Computed values

r²SCAN and r²SCAN+rVV10 run on CsYCdSe3 (Cmcm, no. 63) finished: optical permittivity ε_opt = 5.09, ionic part of the relative permittivity = 5.94, index of refraction (n) = 2.26, n_max − n_min = 0.318, reflectivity below the band gap = 0.149, clamped-ion polarisability = 25.7 Å³ per formula unit
hybrid DFT (HSE06) run on potassium hydrogen selenite (P-1, no. 2) finished: optical permittivity ε_opt = 2.64, index of refraction (n) = 1.62, n_max − n_min = 0.068, reflectivity below the band gap = 0.056, clamped-ion polarisability = 7.20 Å³ per formula unit
hybrid DFT (HSE06) run on lithium tellurite (C2/c, no. 15) finished: optical permittivity ε_opt = 3.06, index of refraction (n) = 1.75, n_max − n_min = 0.119, reflectivity below the band gap = 0.074, clamped-ion polarisability = 7.65 Å³ per formula unit
hybrid DFT (HSE06) run on wurtzite magnesium telluride finished: optical permittivity ε_opt = 4.98, index of refraction (n) = 2.23, n_max − n_min = 0.022, reflectivity below the band gap = 0.145, clamped-ion polarisability = 9.10 Å³ per formula unit